Computed values

According to PBEsol on HSE06 geometries, substitutional Nb on the Hf site in monoclinic HfO₂ (P2₁/c) (charge -1, spin 1, about C1 symmetry, nucleus: Nb with 7 O at 2.11 to 2.28 Å, part of the defect and with the most spin) (remark: not checked against measurements) has a ⁹³Nb quadrupolar coupling constant (C_Q) of 41.1 MHz.